Simulation summary

amorphous InGaZnO$_4$ generated with a cooling rate of 3 K/ps, Ga atom (bonded to 4 O; 2.39 Å from the defect) at interstitial H (charge -1; as H on metal; nearest metals Ga at 1.7 Å, Zn at 1.9 Å, Ga at 2.4 Å, Ga at 2.6 Å and Ga at 3.2 Å) by LAK on r²SCAN geometries (remark: such values missed their lab check; a learned potential made the glass; usually not the lowest form at this charge) => ⁷¹Ga quadrupole coupling constant (C_Q) 30.9 MHz